Computed values

Calculations on the (010) surface of ScZr2Bi (Cmcm) (10.4 Å film) with r²SCAN yield a surface energy σ of 0.74 J/m². Calculations on the (1 1 0) face of Ta3Mn (P4/mmm) (film thickness 6.6 Å) with BEEF-vdW yield a DOS within ~0.2 eV of E_F of 1.378 states/eV per atom. With AM05, we obtain for Sr2Ni3 (P-3m1) (remark: doubtful: it includes the strain energy of another functional's geometry) an enthalpy of formation of -0.03 eV atom⁻¹. With r²SCAN, we obtain for Sc3Cu3SiGe2 (P31m) a DOS within ~0.4 eV of E_F of 0.200 states/eV per atom. Calculations on the Cl_Se defect (site 4 of 6) in CaAsSe3 (P1) (site fraction 1/18) with r²SCAN (remark: doubtful: the cell, or its vacuum, may be too small for this result) yield a substitution energy of -0.72 eV. With r2SCAN+rVV10, we obtain for YPdGe2 (C2/m) a DOS within ~0.4 eV of E_F of 0.322 states/eV per atom. With r²SCAN, we obtain for silver arsenate (R3c) a Voigt–Reuss–Hill shear modulus of 12.09 GPa, an E_VRH of 34.50 GPa, an elastic constant C11 of 90.00 GPa, an elastic constant C12 of 66.38 GPa, an elastic constant C13 of 75.37 GPa and an elastic constant C33 of 93.81 GPa. Calculations on In substituting for Mo in scheelite-type BaMoO4 (I41/a) (1 in 4) with HSE06 yield a calculated largest energy gap near the Fermi level of 2.668 eV, a net spin magnetisation per cell of 3 Bohr magnetons and a largest local spin magnetic moment μ_spin of 0.878 Bohr magnetons. Experiment gives undoped BaMoO4 (scheelite, I41/a) an optical gap of 4.3 eV (powder, solid-state synthesis at 900 C, crystallite size 154 nm, UV-Vis absorption). Calculations on the (11-20) surface of Cr2GaC (R-3m) (7.1 Å film) with HSE06 (remark: doubtful) yield a work function φ of 4.10 eV. With BLYP, we obtain for V5RuFe4 (P4/mmm) a total magnetic moment per atom of 0.36 μB/atom. With WC, we obtain for the (1 0 0) face of TaPd (P4/nmm) (film thickness 6.6 Å) a DOS within ~0.2 eV of E_F of 1.279 states/eV per atom. With r²SCAN, we obtain for the V_Co^× defect in Cr2CoB2 (P4/mbm) (40-atom simulation cell) a DOS within ~0.4 eV of E_F of 0.529 states/eV per atom, a DOS spin polarization near E_F of 47.23 %, a net spin magnetisation per cell of 34.58 Bohr magnetons and a largest local spin magnetic moment μ_spin of 1.752 Bohr magnetons. Calculations on the (110) surface of YScRuAg (P4mm) (7.0 Å film) with PET-OMat-S (machine-learned potential) yield a surface energy σ of 1.18 J/m². With BLYP, we obtain for the Ru_Ta defect (3-fold site) in hexagonal perovskite Ba5Ta4O15 (site fraction 1/4) a net spin magnetisation per cell of 3.003 Bohr magnetons and a largest local spin magnetic moment μ_spin of 1.743 Bohr magnetons. Calculations on Co2PtTe6 (P-31m) with GGA-PBEsol yield a cell volume per atom of 22.5 Å³/atom. With HSE06, we obtain for Ca5H5BrCl9 (P1) (distant dopant pair) (remark: doubtful: it includes the strain energy of another functional's geometry) an energy change ΔE on forming the pair from isolated defects of 0.000 eV. Calculations on the (1 0 0) face of K2PtH4 (P42/mnm) (film thickness 5.6 Å) with HISS yield a valence band maximum below the vacuum level of 5.82 eV. With GGA-PBEsol, we obtain for Ba5SeS3Te (Cm) an enthalpy of formation of -2.03 eV atom⁻¹. With HISS, we obtain for the (1 0 0) face of SrTcO3 (C2/m) (film thickness 12.2 Å) an E_vac − E_CBM of 2.41 eV. Calculations on BaCaPt3Cu (R3m) with optB88-vdW yield a DOS within ~0.4 eV of E_F of 0.477 states/eV per atom. With GGA-PBEsol, we obtain for the (10-10) face of PdNiGe (P-62m) (film thickness 10.8 Å) a DOS within ~0.2 eV of E_F of 0.433 states/eV per atom. Calculations on Ti2GaGe3 (Pm) with GGA-PBEsol yield a DOS within ~0.4 eV of E_F of 0.344 states/eV per atom. With GGA-PBEsol, we obtain for the (1 0 0) face of B3N2As (I-4m2) (film thickness 7.1 Å) a surface energy σ of 0.66 J/m². Calculations on Co6SiGe2 (P-62m) with PBEsol+DMFT yield a largest persistent d-electron local moment in the paramagnet of 0.522 Bohr magnetons and a maximum instantaneous local moment of a d shell of 1.478 Bohr magnetons. With HSE06, we obtain for cadmium metagermanate (C2/c) an enthalpy of formation of -1.51 eV atom⁻¹. Calculations on the (101) surface of Ru2CoAl3 (P4/mmm) (8.4 Å film) with SevenNet-l3i5 (machine-learned potential) yield a surface energy σ of 2.40 J/m². With PET-OMAD-S (machine-learned potential), we obtain for TaV2Ga (P4/mmm) a bulk modulus of 163 GPa. Calculations on the (11-20) face of V3Mo2 (R-3m) (film thickness 4.2 Å) with LDA yield a calculated energy band gap of 0.00 eV. With GGA-PBEsol, we obtain for the Ag_Cu defect in GeCu2O4 (C2/c) (site fraction 1/8) (remark: doubtful: it relaxed to a cell whose proportions differ from the given one's by over 8%) a net spin magnetisation per cell of 1.917 Bohr magnetons and a largest local spin magnetic moment μ_spin of 0.565 Bohr magnetons. Calculations on the (11-20) surface of MgHfAs2 (R3m) (5.7 Å film) with HSE06 yield a valence band maximum below the vacuum level of 4.72 eV. Calculations on In3Al2As4Sb (Imm2) with r2SCAN+SOC yield a calculated energy band gap of 0.54 eV. Calculations on the (1 0 0) face of ZrNb2N (P4/nmm) (film thickness 6.6 Å) with r2SCAN+SOC yield a DOS within ~0.2 eV of E_F of 0.895 states/eV per atom.